## Si4SOSe6 (space group Cm)
optB88-vdW results
remark: doubtful: it includes the strain energy of another functional's geometry
mixing enthalpy with respect to C2/m Si2SSe3 and C2/m Si2OSe3: -1.703 meV per atom